First-principles data

Within HSEsol, Ag2HgSiSe2Te2 [Pm] is found to have a calculated band gap of 0.5 eV.
Within HSEsol, YLuBi2 [P4/mmm] is found to have a calculated band gap of 0.0 eV.
CoPd2PtS6 [R-3] was studied in HISS, where its calculated band gap equals 0.0 eV.
Y2NbVO8 [I-4m2] was studied in AK13, where its calculated band gap equals 3.9 eV.
Within HSE, SbTeSe3 [P21/m] (at 3 GPa) is found to have a calculated band gap of 0.0 eV.
Au4Sn2BiSb [I-4m2] was studied in HSE, where its calculated band gap equals 0.0 eV.
Within LDA, TaVSi2As2 [P4mm] (+1.2% (110) biaxial strain) is found to have a calculated band gap of 0.0 eV.
BaGe3O4 [P-62c] was studied in evGW@r²SCAN, where its calculated band gap equals 3.7 eV.
Within HSE, TiAuNiGa [F-43m] is found to have a calculated band gap of 0.0 eV.
Within HSE, ZrTi3B2 [P-1] (-1.5% (100) biaxial strain) is found to have a calculated band gap of 0.0 eV.
Within r²SCAN+D3(BJ), C24H12Cl4N4O2S8 [P-1] (at 1 GPa) is found to have a calculated band gap of 0.0 eV.
Within GGA-PBEsol, YSi2 [Fm-3m] is found to have a calculated band gap of 0.0 eV. In experiments on YSi2 (phase not stated), the band gap is 0 eV (metallic, no gap).